Calculated properties

SrYScTe4 in P2/m
functional: r2SCAN+rVV10
root mean square displacement (RMSD) of Sc along the crystallographic a axis at 298 K: 0.097 angstrom
rms vibrational amplitude of Sc in the b direction at 298 K: 0.100 angstrom
rms vibrational amplitude of scandium in the c direction at 298 K: 0.108 angstrom
root mean square displacement (RMSD) of Te along the crystallographic a axis at 298 K: 0.100 angstrom
rms vibrational amplitude of Te in the b direction at 298 K: 0.101 angstrom
rms vibrational amplitude of tellurium in the c direction at 298 K: 0.106 angstrom

RbScS₂ in R3̄m, at 300 kelvin
functional: r²SCAN
cutoff frequency for 50% of the phonon heat transport in 100 nm grains: 90 cm⁻¹
cutoff frequency for 90% of the phonon heat transport in 100 nm grains: 245 cm⁻¹

Cs2HgPdCl6 in I4/mmm, electrons
functional: HSE06+SOC
Seebeck coefficient at 600 K and a carrier concentration of 1e+18 cm⁻³: -651 μV K⁻¹
Seebeck coefficient at 600 K and a carrier concentration of 1e+19 cm⁻³: -453 μV K⁻¹
Seebeck coefficient at 600 K and a carrier concentration of 1e+20 cm⁻³: -260 μV K⁻¹
Seebeck coefficient at 600 K and a carrier concentration of 1e+21 cm⁻³: -99 μV K⁻¹

YWN₃ in C2/c, mobile holes (h⁺)
functional: HSE06+SOC
Seebeck coefficient at 600 K and a carrier concentration of 1e+18 cm⁻³: 633 μV K⁻¹
Seebeck coefficient at 600 K and a carrier concentration of 1e+19 cm⁻³: 435 μV K⁻¹
Seebeck coefficient at 600 K and a carrier concentration of 1e+20 cm⁻³: 245 μV K⁻¹
Seebeck coefficient at 600 K and a carrier concentration of 1e+21 cm⁻³: 108 μV K⁻¹

TiNb₂O₇ in Cm, n-type carriers
functional: r2SCAN+SOC
maximum power factor divided by relaxation time at 300 K: 6.0 ×10¹⁰ W/(m K² s)
maximum power factor divided by relaxation time at 600 K: 9.9 ×10¹⁰ W/(m K² s)
maximum power factor divided by relaxation time at 900 K: 13 ×10¹⁰ W/(m K² s)

BaCd₂Ge₂ in I4/mmm, mobile holes (h⁺)
functional: r2SCAN+SOC
remark: The undoped crystal's own electrons and holes change the coefficient by 10 μV/K or more up to 10²¹ per cm³ at 300 K, up to 10²¹ at 600 K and up to 10²¹ at 900 K, and the second set's often at heavier doping and lower temperature too. Those values, of which some even have their sign reversed, hang on the overlap, and on giving electrons and holes the same relaxation time. r2SCAN can close a real gap
maximum power factor divided by relaxation time at 300 K: 1.9 ×10¹⁰ W/(m K² s)
maximum power factor divided by relaxation time at 600 K: 2.2 ×10¹⁰ W/(m K² s)
maximum power factor divided by relaxation time at 900 K: 1.4 ×10¹⁰ W/(m K² s)

AgGe2BO6 in C2/c, holes
functional: r2SCAN+SOC
remark: The holes are so heavy that they may hop rather than move in bands, which the calculation assumes
Seebeck coefficient at 900 K and a carrier concentration of 1e+18 cm⁻³: 851 μV K⁻¹
Seebeck coefficient at 900 K and a carrier concentration of 1e+19 cm⁻³: 652 μV K⁻¹
Seebeck coefficient at 900 K and a carrier concentration of 1e+20 cm⁻³: 454 μV K⁻¹
Seebeck coefficient at 900 K and a carrier concentration of 1e+21 cm⁻³: 252 μV K⁻¹

MgAu₅Al in P4/mmm, gold 4f core state, reference: gold, in space group 225
functional: r²SCAN
binding energy relative to the Fermi level: 84.59 eV
binding energy shift ΔEB: 0.59 eV
initial-state contribution to the core-level shift: 0.52 eV
final-state contribution to the core-level shift: 0.07 eV